First-principles data

When the (20-1) face of tungsten diarsenide [C2/m, #12] (terminated by As over As and W) is calculated with r2SCAN, the direction-averaged surface stress (tensile positive) is 3.1 N/m.
When the (130) surface of V4Si2C [Pbam] (ending in V over V and V) is calculated with r2SCAN, the direction-averaged surface stress (tensile positive) is 1.5 N/m.
We ran r2SCAN on the (10-10) surface of C14 TaCo2 [P63/mmc] (ending in Ta2Co over 2 Co) and found that its direction-averaged surface stress (tensile positive) is 2.3 N/m.
We ran r2SCAN on the (01-12) face of corundum-type titanium sesquioxide (terminated by O over Ti) and found that its direction-averaged surface stress (tensile positive) is 0.5 N/m.
We ran r2SCAN on the (121) face of Cr2ThB6 [Immm, #71] (terminated by 2 B over CrB) and found that its direction-averaged surface stress (tensile positive) is 2.6 N/m.
When the (10-1) surface of NiPt3Si4 [P21/m] (ending in PtSi over Ni) is calculated with r2SCAN, the direction-averaged surface stress (tensile positive) is 3.1 N/m.
When the (10-10) face of ruthenium metal [P63/mmc, #194] (terminated by Ru over 2 Ru) is calculated with r2SCAN, the direction-averaged surface stress (tensile positive) is 2.8 N/m.
We ran r2SCAN on the (100) face of In5ZnLa [P4/mmm, #123] (terminated by half a plane of In over LaZnIn2) and found that its direction-averaged surface stress (tensile positive) is 1.2 N/m.
We ran r2SCAN on the (110) face of ordered GeSe0.75S0.25 [Pmn21, #31] (terminated by GeS over GeSe) and found that its direction-averaged surface stress (tensile positive) is 0.4 N/m.
We ran r2SCAN on the (010) face of Al9Rh2 [P21/c, #14] (terminated by Al over Al) and found that its direction-averaged surface stress (tensile positive) is 0.3 N/m.
We ran r2SCAN+rVV10 on the (100) face of La4GeSb2Se [P2/m, #10] (terminated by half a plane of SbSe over 2 La) and found that its direction-averaged surface stress (tensile positive) is -0.4 N/m.
We ran r2SCAN on the (112) face of In5CoCe [P4/mmm, #123] (terminated by 2 In over CeCoIn) and found that its direction-averaged surface stress (tensile positive) is 1.2 N/m.
We ran r2SCAN on the (10-10) face of AlCo2Si2 [P-3m1, #164] (terminated by half a plane of Al over CoSi) and found that its direction-averaged surface stress (tensile positive) is 2.2 N/m.
We ran r2SCAN on the (001) face of Y6S5 [C2/m, #12] (terminated by half a plane of S over 3 Y) and found that its direction-averaged surface stress (tensile positive) is 1.0 N/m.
When the (103) face of Sn2Mn2Ba [I4/mmm, #139] (terminated by Mn over Sn) is calculated with r2SCAN, the direction-averaged surface stress (tensile positive) is 0.3 N/m.
We ran r2SCAN on the (100) surface of Sr4Ti4O11 [Amm2] (ending in half a plane of Sr2O over O) and found that its direction-averaged surface stress (tensile positive) is 1.0 N/m.
When the (100) surface of YPdAu2 [Pmmn] (ending in YPdAu2 over YPdAu2) is calculated with r2SCAN, the direction-averaged surface stress (tensile positive) is 1.6 N/m.
We ran r2SCAN+rVV10 on the (210) face of simple cubic polonium (terminated by Po over Po) and found that its direction-averaged surface stress (tensile positive) is 0.5 N/m.
We ran r2SCAN on the (10-14) surface of YScN2 [R-3m] (ending in YScN2 over YScN2) and found that its direction-averaged surface stress (tensile positive) is 2.9 N/m.
We ran r2SCAN+rVV10 on the (001) face of AlSr3As3 [Cmce, #64] (terminated by Sr over 2 Sr) and found that its direction-averaged surface stress (tensile positive) is 0.7 N/m.
We ran r2SCAN on the (100) face of FeZrSi [Pnma, #62] (terminated by Zr over Fe) and found that its direction-averaged surface stress (tensile positive) is 1.0 N/m.
We ran r2SCAN+rVV10 on the (100) face of tetraindium tritelluride [Pnnm, #58] (terminated by In over InTe3) and found that its direction-averaged surface stress (tensile positive) is 0.8 N/m.
We ran r2SCAN on the (0001) surface of CaAgAu2Ga2 [P-3m1] (ending in half a plane of Ag over AuGa) and found that its direction-averaged surface stress (tensile positive) is 0.3 N/m.
We ran r2SCAN on the (100) face of Ti2HfN [Cmmm, #65] (terminated by Ti2HfN over Ti2HfN) and found that its direction-averaged surface stress (tensile positive) is 2.6 N/m.
When the (10-14) face of GeSbTe3 [R-3, #148] (terminated by Te over Ge) is calculated with r2SCAN+rVV10, the direction-averaged surface stress (tensile positive) is 0.5 N/m.
When the (001) face of Al5V2Ge5 [Cmcm, #63] (terminated by Al over Ge) is calculated with r2SCAN, the direction-averaged surface stress (tensile positive) is 2.1 N/m.
We ran r2SCAN on the (100) face of Cu3Au-type Ir3Zr (terminated by half a plane of Ir over ZrIr) and found that its direction-averaged surface stress (tensile positive) is 1.5 N/m.
We ran r2SCAN+rVV10 on the (100) face of Au2BaSb2 [P21/m, #11] (terminated by Sb over BaAuSb) and found that its direction-averaged surface stress (tensile positive) is 1.8 N/m.
We ran r2SCAN on the (101) surface of Ag5(PO4)Se [P4/nmm] (ending in 2 O over O) and found that its direction-averaged surface stress (tensile positive) is 0.4 N/m.
We ran r2SCAN on the (101) face of RuTi3O8 [Immm, #71] (terminated by half a plane of O over half a plane of RuO2, half a plane of O and Ti) and found that its direction-averaged surface stress (tensile positive) is -0.5 N/m.
We ran r2SCAN+rVV10 on the (110) face of diindium tritelluride [Imm2, #44] (terminated by Te over In) and found that its direction-averaged surface stress (tensile positive) is 0.0 N/m.
When the (100) face of calcium metaniobate [Pbcn, #60] (terminated by half a plane of Ca over O) is calculated with r2SCAN, the direction-averaged surface stress (tensile positive) is -1.7 N/m.